DFT results

Formula  Space group  Case  Functional  Remark  γ_surf [J m⁻²]
B2 TiCo (110)  Pm3̄m  8.4 Å film  DFT (r2SCAN)  doubtful: it includes the strain energy of another functional's geometry  2.27
tetragonal Ta₂Co (101)  I4/mcm  7.7 Å film  EAM (force field)  -  2.27
monoclinic Ga₂AlNP₂ (010)  Cm  7.3 Å film  PET-MAD-S 1.6 (machine-learned potential)  -  0.85
B4 magnesium selenide (101̄0)  -  14.6 Å film  DFT-PBEsol  -  0.47
hexagonal AgAl (112̄0)  P6̄m2  5.8 Å film  DFT-PBE  doubtful: it includes the strain energy of another functional's geometry  0.84
Li2ScBiS4  C2/m  (010) surface, 3.8 Å film  DFT (LDA)  doubtful: it includes the strain energy of another functional's geometry  0.65
B1 cerium monosulfide (110)  -  7.9 Å film  WC  doubtful: it includes the strain energy of another functional's geometry  1.43
hexagonal TaPbS₂ (112̄0)  P6₃/mmc  4.9 Å film  MACE-MPA-0 (machine-learned potential)  -  0.99
tetragonal Ti₂NbN₃ (001)  I4/mmm  6.5 Å film  DFT-PBE  -  1.31
orthorhombic WSnS₂Te₂ (110)  Imm2  5.4 Å film  revPBE  doubtful: it includes the strain energy of another functional's geometry  0.12
beta-tin(IV) nitride (0001)  -  8.7 Å film  PBEsol+D3  doubtful: it includes the strain energy of another functional's geometry  1.73
rhombohedral TiHfCN (112̄0)  R3m  6.3 Å film  DFT-PBE  -  2.99